First-principles data

With LAK on r²SCAN geometries, we obtain for c-Si (Fd-3m) at a substitutional Cd doping level of 3.9×10²⁰ cm⁻³ (atomic fraction 0.781%) (regularly spaced neutral dopants, constrained to the pristine r2SCAN cell, no SO coupling) (remark: not checked against measurements; its carriers are neither clearly free nor bound; the valence band edge is ill-defined) a computed mean energy of the lowest minority-spin impurity band in the gap above the valence band edge of 0.08 eV, a computed E$_{min}$(IB, minority spin) − E$_{VBM}$ for the lowest in-gap impurity band of -0.04 eV, a computed E$_{top}$ − E$_{VBM}$ of the lowest minority-spin in-gap impurity band of 0.57 eV, an occupancy f of the lowest minority-spin impurity band (IB) in the gap of 90 %, a Cd weight of the lowest minority-spin impurity band in the band gap of 21 % and a weight of the lowest minority-spin in-gap impurity band on the atoms neighboring Cd of 35 %. With TASK on r²SCAN geometries, we obtain for V-doped 4H-SiC (P6₃mc, 1.3×10²¹ cm⁻³, 2.78% of C sites substituted) (ordered neutral dopants, h site next to 4 Si, undoped-host r2SCAN lattice, site symmetry Cs, no SOC) (remark: not checked against measurements; another form is close in energy, and other methods may prefer it) a computed mean energy of the lowest minority-spin impurity band in the gap above the valence band edge of 0.68 eV, a computed E$_{min}$(IB, minority spin) − E$_{VBM}$ for the lowest in-gap impurity band of 0.61 eV, a computed E$_{top}$ − E$_{VBM}$ of the lowest minority-spin in-gap impurity band of 0.73 eV, an occupancy f of the lowest minority-spin impurity band (IB) in the gap of 100 %, a V weight of the lowest minority-spin impurity band in the band gap of 43 % and a weight of the lowest minority-spin in-gap impurity band on the atoms neighboring V of 24 %.